formula	functional	vertical offset of Pd above the highest atoms of the clean substrate [Å]	off-site displacement of Pd [Å]	nearest Pd–Al separation [Å]	QTAIM charge of Pd [e]	largest host-lattice atomic displacement u$_{max}$ [Å]
Pd-substituted Al(111) (one host atom replaced in the top layer)	rev-vdW-DF2	-0.29	0.29	2.62	-1.72	0.11